Computed values

crystal, system, theory, remark, log10 of the uptake selectivity for Mo(110) over TiO2 (ratio of rates) at 250 °C
bare Mo(110) surface relative to amorphous TiO2 with 4.1 OH nm⁻², "initial uptake of MoCl5 after the inhibitor 3-hexyne (100 Pa; a full layer wherever it stays), precursor pressure at the surface 10 Pa", transition-state theory on optB88-vdW//r2SCAN+rVV10 (no better than guessing on published processes), "r2SCAN+rVV10 missed its lab check on sticking probabilities; first steps on ideal surfaces, not a film's selectivity; one patch of a glass that a learned potential made; this approach missed its lab check on selectivity; uptake on Mo(110) is rough; uptake on TiO2 is rough", -0.8